Computed values

wurtzite ZnS (P63mc), started as wurtzite | PET-OMat-S+D3(BJ) (machine-learned potential) | relative energy E_rel vs. the P63mc (form 1) polymorph: 2.19 meV atom⁻¹
6H-SiC (P63mc), started as P63mc (form 2) | non-SCC DFTB (tight binding) | relative energy E_rel vs. the P63mc (form 1) polymorph: 1.33 meV atom⁻¹